First-principles data

fcc Cu Σ13 (510)[001] symmetric tilt GB with H at the boundary, interstitially segregated, 3.07 solute atoms per square nanometre by r2SCAN → shortest H-Cu contact 1.73 Å, q_Bader(H solute) -0.29 e, expansion normal to the boundary relative to the clean boundary 0.07 Å